Crystal; Case; Theory; Remark; Result
fluorinated (-111) surface of monoclinic HfO2 with 18.3 F atoms per nm²; "surface Hf atom (bonded to 3 O and 4 F, and to C of the adsorbate; 2.2 Å below the adsorbate-free surface's top heavy atom) beside intact adsorbed AlEt3, adsorbate coverage of 0.76 per nm²"; r²SCAN ΔSCF on r²SCAN+rVV10 geometries; "its lab check passed, but had no case like this; the surface is metastable, as it has a lower form; partly dissociated, with a bond stretched by over 18%; its calibration, in a metal, may not carry over; a bond of the surface opens; less sure, as electrons probably drifted into a level that the hole pulls down; less sure for a transition metal in a compound"; Hf 4f7/2 BE (vs. E_vac of the adsorbate-free surface, one-point calibration to experiment) 24.28 eV
AlN; vacancy–oxygen complex (V_N–O_N), charge -2, Cs symmetry, atom: the defect's O, with 3 Al as neighbours; DFT-r2SCAN; -; "on-site IFC along the stiffest principal axis (rest of the lattice fixed) 23.2 eV/Å²; middle eigenvalue of the on-site force-constant matrix with all other atoms held fixed 15.3 eV/Å²; on-site force constant along the softest direction (all other atoms fixed) 6.00 eV/Å²"
CaTiO3-based perovskite alloy with 1 Sr on the Ca sublattice and 1 Hf on the Ti sublattice per 8 formula units; single SQS, zero stress, space group P1, pseudocubic axes with a ≤ b ≤ c; PBEsol on r²SCAN+rVV10 geometries; this method missed its lab check; "ε_∞,aa 5.95; ε_∞ along b 5.85; ε_∞ along c 5.87"
Al(C2H5)3 on Al3Ta(110) with Al termination and an Br precoverage of 5.7 per nm²; lateral cell area: 1.4 nm²; r²SCAN+rVV10//rev-vdW-DF2; "the same calculation in rev-vdW-DF2 missed its lab check on clean surfaces; an adsorbed state may be short-lived"; E_ad (negative = bound) -1.41 eV